DFT (PBEsol) gives Hf$_{8}$C$_{3}$N$_{3}$ in No. 12 a D(E) averaged from about 0.4 eV below to about 0.4 eV above E$_{F}$ of 0.435 states/eV per atom.